Computed values

[transition-state theory on r²SCAN+rVV10] Co(0001) surface, no adsorbates or surface termination groups, reaction TiCl2* → TiCl* + Cl* (further dissociation; following TiCl4 → TiCl3* + Cl* and then TiCl3* → TiCl2* + Cl*; the grafted Ti is bonded to four Co of the surface), slab model with a 0.84 nm² lateral cell (remark: not checked against measurements): log10(k/s⁻¹) at 100 °C = 3.7, log10(k/s⁻¹) at 200 °C = 5.6, log10(k/s⁻¹) at 300 °C = 6.9, log10(k/s⁻¹) at 400 °C = 7.7
[harmonic transition-state theory on RPBE//rev-vdW-DF2] Ti(CH₃CH(CH₃)O)* → Ti* + CH₃CH(CH₃)O* on Ti₅Si₃(0001) (mixed Si/Ti termination) (remark: the program warned about an electronic state): log10 kf(200 °C) in s⁻¹ = 3.9, log10 kf(300 °C) in s⁻¹ = 5.4, log10 kf(400 °C) in s⁻¹ = 6.4, log10(k_rev/s⁻¹) at 300 °C, per site at unit coverages = 4.3